First-principles data

PBEsol, Reuss's bound at 300 K gives Rb2NiBr6 in Fm-3m a B_R (300 K, PBEsol) of 10.3 GPa.

PBEsol, Reuss's bound at 300 K predicts that BeCo₂Si in Fm-3m has a B_R (300 K, PBEsol) of 235 GPa.

PBEsol, Reuss's bound at 300 K predicts that NiTc₅Y₃Si₆ in F222 has a B_R (300 K, PBEsol) of 149 GPa.

PBEsol, Reuss's bound at 300 K predicts that LuNaO₂ in R-3m has a B_R (300 K, PBEsol) of 84.4 GPa.

PBEsol, Reuss's bound at 300 K predicts that Ti₂Ac₂As₂O₃ in I4/mmm has a B_R (300 K, PBEsol) of 87 GPa.

PBEsol, Reuss's bound at 300 K gives ZnBaBr₄ in P-42₁c a B_R (300 K, PBEsol) of 11 GPa.

PBEsol, Reuss's bound at 300 K gives Yb2NiCu in Amm2 a B_R (300 K, PBEsol) of 57 GPa.

PBEsol, Reuss's bound at 300 K gives LuNaF₄ in I4₁/amd a B_R (300 K, PBEsol) of 59 GPa.

PBEsol, Reuss's bound at 300 K gives AlIr₂Zr₃ in Fd-3m a B_R (300 K, PBEsol) of 173 GPa.

PBEsol, Reuss's bound at 300 K predicts that WSrKCsO₅ in P4/nmm has a B_R (300 K, PBEsol) of 49.1 GPa.

PBEsol, Reuss's bound at 300 K predicts that Cs2NbPb2Sn3 in Cmcm has a B_R (300 K, PBEsol) of 9.0 GPa.

PBEsol, Reuss's bound at 300 K predicts that Cu₄KSe₄ in Cmmm has a B_R (300 K, PBEsol) of 17 GPa.